## c-silicon, hydrogen–selenium defect pair (H_i–Se_Si), charge 0, spin 1/2, about C3v symmetry, nucleus: Se with 3 Si at 2.45 Å, part of the defect, 2.45 Å from the atom with the most spin
PBEsol on HSE06 geometries results
remark: the cell is far too small for this state; the isotropic part lacks core polarization; in a test radical the isotropic part was over 25% off the all-electron value
isotropic ⁷⁷Se hyperfine coupling a: 639 MHz
axial ⁷⁷Se hyperfine coupling b (A∥ = a + 2b): 11.7 MHz

## zinc-blende SiGe (F-43m), Se on Si's site, an ordered alloy, charge +1, spin 1/2, about Td symmetry, nucleus: Se with 4 Ge at 2.59 to 2.60 Å, part of the defect, 2.59 Å from the atom with the most spin
DD-PBE0 on HSE06 geometries results
remark: the isotropic part lacks core polarization
isotropic ⁷⁷Se hyperfine coupling a: 1916 MHz
axial ⁷⁷Se hyperfine coupling b (A∥ = a + 2b): 0.00 MHz